Computed values

(100) orthorhombic Sc<sub>3</sub>CoC<sub>4</sub> surface (Immm), 8.5 Å slab by PW91 → N(E) within ~0.2 eV of E<sub>F</sub> 0.600 states/eV per atom
(110) zincblende SiGe surface, hydrogen-terminated film, 15.7 Å thick by DFT (PBE) (remark: doubtful: it includes the strain energy of another functional's geometry) → γ (relative to bulk and molecular H<sub>2</sub>) 0.268 J m-2
cubic spinel germanium(IV) nitride, antimony atom occupying a germanium lattice site (4-fold site), 1/12 substitution by MACE-MPA-0 (machine-learned potential) → substitutional energy 2.83 eV
(11-20) rhombohedral HgZn<sub>4</sub>S<sub>5</sub> surface (R3m), 5.8 Å slab by DFT (PBEsol) → calculated E<sub>g</sub> (direct) 1.929 eV